Calculated properties

Ni2 adsorbed on single-layer 1T-PtSe2, unreacted adsorbed state by GGA-PBEsol (remark: the same calculation in r2SCAN+rVV10 missed its lab check; rests on an intact structure that is metastable against reacting with the surface) => energy of the heaped or upright form less the flat-lying form 0.91 eV
3-atom antimony cluster supported on β-Si3N4(10-10) bearing 4.5 NH2 and 4.5 NH per square nanometre, unreacted adsorbed state by rev-vdW-DF2 (remark: the same calculation in r2SCAN+rVV10 missed its lab check) => energy of the heaped or upright form less the flat-lying form -0.05 eV